DFT results

| formula | method | remark | interlayer binding energy [meV Å⁻²] | van der Waals gap [Å] | interface dipole [eV] |
|---|---|---|---|---|---|
| WSSe on GeSe | r²SCAN+rVV10 | - | 19.6 | 3.40 | -0.0662 |
| LaOCl/BiClTe vdW heterojunction | r²SCAN+rVV10 | - | 10.2 | 3.51 | -0.0623 |
| SbI3/MoSi2N4 vdW heterojunction | r²SCAN+rVV10 | - | 13.8 | 3.53 | 0.0656 |
| ZrSe2/MoS2 vdW heterojunction | r²SCAN+rVV10 | - | 15.8 | 3.33 | 0.0323 |
| MoTeS/MoxW1−xTe2 (x = 0.25) vdW heterojunction | r²SCAN+rVV10 | unreliable, as it has next to no gap | 18.1 | 3.56 | 0.226 |
| WSe2 on CdI2 | r²SCAN+rVV10 | - | 12.7 | 3.70 | 0.0514 |
| CdBr2/In2Se3-tet vdW heterojunction | r²SCAN+rVV10 | - | 10.2 | 3.55 | -0.0264 |
| MoTeS/WTeSe vdW heterojunction | r²SCAN+rVV10 | - | 17.8 | 3.41 | 0.113 |